Computed values

| crystal | symmetry | method | result |
|---|---|---|---|
| tetragonal FeNiSi4 | P4/mmm | linear response in r2SCAN | electron-phonon coupling parameter λel-ph 0.44 |
| triclinic La2LuTh4N7 | P1 | r2SCAN, for the best-conducting or the mean polarisation | lowest plasmon excitation energy (polarization-averaged or polarized along the best-conducting direction) 2.02 eV |
| cubic Nb3Sb2Te5 | I-43m | r2SCAN+rVV10 | formation energy per atom -0.50 eV per atom |
| B2 ScRu | - | isotropic Eliashberg theory in r2SCAN | isotropic Eliashberg Tc (r2SCAN, SOC-corrected where applicable) 0.1 K |